First-principles data

[rev-vdW-DF2] Ir(CH2CHCH2)2(ads) → Ir(CH2CHCH2)(ads) + CH2CHCH2(ads) on Ir(100) (remark: close to its periodic image, so may depend on the cell's size; an earlier saddle may be higher): stretched Ir-C bond length in the TS geometry (bond breaking) = 3.32 Å, TS imaginary mode frequency with a frozen slab (absolute value) = 176 1/cm, transition-state net Bader charge of the adsorbate = -0.31 e, change in forward activation energy on including zero-point energy = -0.03 eV
[rev-vdW-DF2//r2SCAN+rVV10] otherwise H-covered 4H-SiC(0001) with bilayer steps, reaction GeH4(g) → GeH3* + H* (dissociative adsorption) at two neighbouring atoms of a step's edge (bare C and bare C), 2.62 nm² cell (remark: r2SCAN+rVV10 missed its lab check on barriers; a spin crossing wasn't calculated; its electronic state is in doubt; the saddle covers only part of the step): energy barrier measured from the adsorbed state = 0.06 eV, apparent barrier referenced to separated reactants = -0.16 eV, reverse activation energy = 3.52 eV, effective energy barrier (largest climb from any state to any later state on the path) = 0.06 eV
[ωB97X-D3(BJ)] transition state for conversion of Sn(CH3)2I2 and HI into Sn(CH3)I3 and CH4 by homogeneous vapor-phase protonolysis, singlet path: Sn···C separation in the bond undergoing cleavage = 2.29 Å, Mayer bond order (MBO) of the Sn–C bond being broken = 0.70, H···I separation in the bond undergoing cleavage = 1.95 Å, Mayer bond order (MBO) of the H–I bond being broken = 0.49, forming Sn–I bond length = 3.23 Å, Sn–I Mayer bond order (forming bond) = 0.35
[HSE06 on r2SCAN geometries] amorphous gallium-zinc oxide (2:1 Ga:Zn), Ga atom (neighbours O at 1.85, 1.88 and 1.92 Å; H at 1.59 Å; nearest metal Ga at 3.16 Å; 1.59 Å from the defect) at an O vacancy holding one H (charge +1; as H on metal; the missing O was bonded to 2 Ga and 1 Zn; nearest metals Ga at 1.6 Å, Zn at 2.4 Å, Ga at 2.4 Å, Ga at 3.1 Å and Ga at 3.1 Å) (remark: such values missed their lab check; a learned potential made the glass): ⁷¹Ga quadrupolar coupling constant C_Q = 19.3 MHz, electric-field-gradient (EFG) asymmetry η = 0.88
[r2SCAN] cubic Y2O3 [Ia-3], N on O's site next to a vacancy of Y, charge -3, C1 symmetry, atom: the defect's N, with 3 Y as neighbours: highest local vibrational mode (LVM) frequency with only this atom allowed to move = 561 1/cm, Einstein wavenumber along the intermediate principal axis (all other atoms fixed) = 422 1/cm, lowest vibrational wavenumber from the single-atom partial Hessian (all other atoms frozen) = 280 1/cm
[HISS] O vacancy with 2 La in place of Hf and Zr beside it near the interface of orthorhombic Hf0.5Zr0.5O2(100) on amorphous Al2O3, 0.0 Å into the amorphous Al2O3 from interface 1 (remark: one site in one model; the same calculation in HSE06 missed its lab check): ε(0/-1) above the valence band of orthorhombic-phase Hf0.5Zr0.5O2 = 5.62 eV, ε(-1/-2) above the valence band of orthorhombic-phase Hf0.5Zr0.5O2 = 5.90 eV
[HSE06] a regular Si-N bond near the interface of Si3N4 on Si(001), 1.8 Å into the amorphous Si3N4 from interface 1, total charge 0, reaction: among the atoms of Si-N + H2O, a step that breaks Si-N and O-H and forms Si-O and N-H (remark: one path at one site in one model; not checked against measurements): energy change of the reaction (products minus reactants) = -0.24 eV
[HSE06 ΔSCF on r2SCAN geometries] amorphous gallium-zinc oxide (5:1 Ga:Zn), metal atom (of those within 4 Å) whose 1s level changes most at interstitial H (charge +1) (remark: not checked against measurements; a learned potential made the glass; some sites include a lasting rearrangement of the glass): Ga 2p ΔBE spread (1σ over the 22 selected sites that are Ga) = 0.28 eV, Zn 2p ΔBE spread (1σ over the 11 selected sites that are Zn) = 0.55 eV
[ωB97M-V//ωB97X-D3(BJ)] gaseous BMe3(NHMe2), name: (dimethylamine)trimethylboron: cation energy change on optimisation from the neutral molecule's geometry = -1.16 eV
[r2SCAN+rVV10] Ge(100)-(2×1), with one H on each dimer atom, etch step (*Ge)2(*GeH)Ge• + CHF3(g) → (*Ge)2(*GeH)GeF + CHF2(g) (the dangling bond taking F from CHF3), 1.28 nm² cell: length of the newly formed Ge–F bond in the product = 1.77 Å
[r2SCAN+rVV10//rev-vdW-DF2] the reaction NbCl5* → NbCl4* + Cl* on Si-terminated NbSi2(10-12) precovered with 7.8 Cl per nm², 1.53 nm² cell (remark: the same calculation in rev-vdW-DF2 missed its lab check on clean surfaces' barriers; the layer has a lower arrangement that the search missed; the saddle has no imaginary mode on a rigid slab; the surface itself rearranges; the layer rearranges into a higher form than its reference, and a lower one may exist; it binds differently on the clean surface): TS energy shift, covered minus clean surface, gas-referenced = 4.60 eV
[r2SCAN ΔSCF on r2SCAN+rVV10 geometries] α-cristobalite SiO2(101) with 4.9 single silanols per nm², O atom (in C4H10GaO3; bonded to H and O; donating an H bond to O) of the adsorbed product of the step O-GaEt2* + O3 → O-GaEt(CH2CH2-OOOH)* (earlier: GaEt3 binds at O-H and loses Et as C2H6), coverage 0.61 per nm² (remark: its lab check passed, but had no case like this; the product may have lower forms; less sure, as electrons probably drifted into a level that the hole pulls down): BE(O 1s) relative to E_vac of the surface prior to adsorption (single-line experimental calibration) = 538.67 eV, O 1s chemical shift referenced to the substrate's own O 1s line = 0.69 eV, relaxation contribution to the O 1s chemical shift with respect to the substrate peak = -0.33 eV
[ωB97M-V/SMD//B3LYP-D4] reaction intermediate for cleavage of the Ga–O bond in GaCl2(H2O)-OGa(OH)2(H2O) (Ga2O3 cluster model) by H3PO4 in aqueous solution, 3 further explicit waters, etchant at 1 mol/L, a path on which the metal first binds the new group; at this point: with the bond whole and a new group other than water on the metal (remark: a structure keeps a stray imaginary mode): Wiberg bond order (WBO) of the gallium–oxygen bond to the leaving group = 0.52, intrinsic atomic orbital partial charge on the central gallium atom = 1.08 e, partial charge on the leaving oxygen from intrinsic atomic orbital analysis = -0.83 e
[r2SCAN+rVV10] amorphous Si3N4 with 4.3 F and 4.3 NH per nm², etch step (*N)2(*NH)SiF + CHF3(g) → (*N)2SiF2 + *NH(CHF2) (CHF3 breaking the Si-N back bond (to *NH)), at the Si that starts bonded to F at 1.59, N at 1.69, N at 1.80 and N at 1.84 Å, whose 1.69 Å bond breaks, 1.16 nm² cell (remark: not checked against measurements; its edge-sharing tetrahedra may be unusually reactive; one patch of a glass that a learned potential made; one site of one small amorphous model; other bonds change too; the surface is metastable, as it has a lower form): energy change on forming the product from the separated reactants = -2.84 eV
[r2SCAN+rVV10] HfO2(-111) (monoclinic, clean surface), F atom (in F5W; bonded to W; 2.8 Å above the adsorbate-free surface's top heavy atom) of the adsorbed product of the step WF6 → WF5* + F*, coverage 0.76 per nm² (remark: the product may have lower forms): F-W bond distance = 1.86 Å
[HSE06] monoclinic HfO2(001) on amorphous SiO2, O atom (bonded to 4 Hf at 2.16 to 2.30 Å; 3.1 Å from the defect's centre; 5.2 Å into the monoclinic HfO2 from the interface) at interstitial H (charge +1; 5.6 Å into the monoclinic HfO2 from the interface) in a stack (remark: one small model of the interface): IAO partial charge on O in the ground state = -0.80 e